Simulation summary

single Cu adatom on 0.25 ML I/Cu(100) / RPBE (remark: the same calculation in r2SCAN+rVV10 missed its lab check on metal adatoms; the added element's arrangement is assumed) / adatom binding energy relative to the free atom (negative = bound) -2.450 eV